1. SiAl7 (P4/mmm): BLYP ΔE_f 0.1 eV/atom
2. W4RbCsN12 (F-43m): DFT (LDA) (remark: doubtful: it includes the strain energy of another functional's geometry) ΔE_f 0.3 eV/atom
3. Ga4TiBa (P6/mmm): DFT-PBE (remark: doubtful: it includes the strain energy of another functional's geometry) ΔE_f -0.3 eV/atom
4. Ni4AgCuSn2 (Pm): PET-OMat-S (machine-learned potential) ΔE_f 0.0 eV/atom